compound, space group, case, method, remark, result, observed
Pt2VSe3Te3, P3m1, -, LDA, -, magnetization M 0.17 μ_B/atom, -
GaOBr, Pmmn, -, LDA, -, electron band mass 0.24 m_0, -
Cr2MoNbN2, P4mm, -, SevenNet-l3i5 (machine-learned potential), -, lowest Γ-point phonon frequency excluding acoustic modes (imaginary reported as negative) 49.47 cm^-1, -
chalcopyrite copper aluminum telluride, -, under uniaxial strain of -0.8% in the [100] direction, r2SCAN, -, atomic volume 27.3 Å3/atom, -
Au2LiF4, Fd-3m, -, SevenNet-l3i5 (machine-learned potential), -, atomic volume 15.8 Å3/atom, -
Pu4BiAs3, Pm-3m, -, r2SCAN, -, atomic volume 28.0 Å3/atom, -
Fe2CoNi5, Pmmm, +1.2% uniaxial strain along [001], MEAM (force field), -, atomic volume 11.3 Å3/atom, -
Nb5CN4, R-3m, -, vdW-DF3-opt2, -, atomic volume 10.8 Å3/atom, -
Pt3Fe, I4/mmm, biaxially strained by +0.75% in the (001) plane, PBEsol, -, magnetization M 0.94 μ_B/atom, "unstrained Pt3Fe (disordered fcc, Fm-3m): saturation moment per atom 1 μB (disordered by cold working, low temperature)"
Mn3Ni2IrSi6, C2/m, -, SevenNet-0 (machine-learned potential), -, Hill shear modulus 31.26 GPa; Young's modulus (Voigt–Reuss–Hill average) 88.74 GPa; VRH Poisson's ratio 0.419; longitudinal wave speed c_L in a polycrystal 5.405 km/s; aggregate shear-wave velocity V_S 2.014 km/s; Debye temperature from elastic constants 301.1 K, -
gadolinium copper oxide, I4/mmm, -, N12, doubtful: it includes the strain energy of another functional's geometry, formation energy from the elements -2.58 eV per atom, -
Ir8AgAu, P2/m, -, PBEsol, without LO-TO splitting, highest Γ-point phonon frequency 231 cm^-1, -
BiAlTe, Pnma, -, PBEsol, -, density ρ 6.612 g/cc; mean nearest-neighbour distance 2.706 Å; unit-cell parameter a 16.69 Å; b 4.281 Å; unit cell dimension c 5.111 Å; average nearest-neighbor distance at the 4-coordinate Al site 2.717 Å, -
ordered In0.5Ga0.5B2As3, Cm, "ε = -3% along [001], all other strain components zero", r2SCAN, -, "energy relative to the unstrained structure 11.31 meV per atom; σ (uniaxial, tension positive) -7.204 GPa", -
InSb, Cmcm, -, r2SCAN, -, unit-cell parameter a 6.077 Å; b 6.165 Å; unit cell dimension c 18.42 Å; density ρ 6.829 g/cc; mean nearest-neighbour distance 2.968 Å; shortest center-to-vertex distance in the Sb coordination polyhedron 2.856 Å, "InSb (cubic, F-43m): density 5.78 g/cm³"
ordered Hf0.5Ti0.5SiC2, P3m1, -, PET-OMat-S (machine-learned potential), without LO-TO splitting, highest Γ-point phonon frequency 784 cm^-1, -